Compound	Space group	Case	Theory	Remark	Result	lab value
LaY3Co4	Imm2, orthorhombic	-	r²SCAN	-	DOS within ~0.4 eV of EF 0.555 states/eV per atom; spin polarization around the Fermi energy 5.44 %; highest Γ-point phonon frequency of the simulation cell 331.5 1/cm; largest single-site spin moment (m_max) 1.263 μ_B; mixing enthalpy with respect to P63/mmc LaCo and P63/mmc YCo 5.446 meV per atom	-
β-cristobalite-type germanium dioxide	I-42d, tetragonal	-	DFT-LDA	-	calculated Eg (direct) 3.974 eV	GeO2 (rutile, P42/mnm): band gap = 4.68 eV
Ta3Ru	Fm-3m, cubic	-	HSE	doubtful: it includes the strain energy of another functional's geometry	formation energy from the elements -0.29 eV/atom	-
CrIn2SbO8	Cmmm, orthorhombic	-	HSE	-	mean atomic volume 11.6 Å^3/atom	-
Ga3AsSe3Te3	R3m, rhombohedral	-	r2SCAN+D3(BJ)	-	formation energy from the elements -0.29 eV/atom	-
ScZr3Sn2	P-4m2, tetragonal	-	MS0	-	formation energy from the elements -0.53 eV/atom	-
BaCu2P2	I4/mmm, tetragonal	-	GGA-PBEsol	-	DOS within ~0.2 eV of EF 0.479 states/eV per atom; modulus of rigidity (Hill average) 40.96 GPa; E_Hill 103.9 GPa; single-crystal elastic constant C11 160.6 GPa; single-crystal elastic constant C12 26.91 GPa; single-crystal elastic constant C13 58.96 GPa	-
SrAlInSnO6	R3, rhombohedral	+2% biaxial strain in the (11-20) plane	HSE06+BSE	-	refractive index at 589 nm including excitonic effects 1.954	-
La3Cd2	I4/mmm, tetragonal	-	HSE	-	DOS within ~0.2 eV of EF 1.017 states/eV per atom; modulus of rigidity (Hill average) 20.29 GPa; E_Hill 51.17 GPa; single-crystal elastic constant C11 55.27 GPa; single-crystal elastic constant C12 30.75 GPa; single-crystal elastic constant C13 27.44 GPa	-
SrSiNb2O8	C2/m, monoclinic	-	HSE12s	-	calculated electronic band gap 6.15 eV	-
Cs2AuF	R-3m, rhombohedral	-	DD-RSH-CAM+SOC	-	calculated electronic band gap 3.75 eV	-
HfZrSe2Te2	P3m1	-	DFT-LDA	-	mean atomic volume 25.7 Å^3/atom	-